Simulation summary

r²SCAN+rVV10 predicts that PaSe5 (Cmcm, orthorhombic) has a states at Fermi level with spin-orbit coupling of 0.12 per eV per atom. DFT (r2SCAN) gives Ba2Pd3GaSn4 (P-4m2, tetragonal) a states at Fermi level with spin-orbit coupling of 0.43 per eV per atom. r²SCAN+rVV10 gives Ba4BiTe3 (Pm-3m, cubic) a states at Fermi level with spin-orbit coupling of 0.38 per eV per atom. r²SCAN+rVV10 predicts that Rb2ThPuTe4 (P2/m, monoclinic) has a states at Fermi level with spin-orbit coupling of 0.60 per eV per atom. DFT (r2SCAN) predicts that MgCuAgAu (F-43m, cubic) has a states at Fermi level with spin-orbit coupling of 0.29 per eV per atom. DFT (r2SCAN) gives Ti2Ni2PdPtAl2 (P-4m2) a states at Fermi level with spin-orbit coupling of 0.81 per eV per atom. DFT (r2SCAN) gives Pd7AuP2 (I4/mmm) a states at Fermi level with spin-orbit coupling of 0.50 per eV per atom. r²SCAN+rVV10 predicts that Bi4Sb3Te (Pm, monoclinic) has a states at Fermi level with spin-orbit coupling of 0.45 per eV per atom.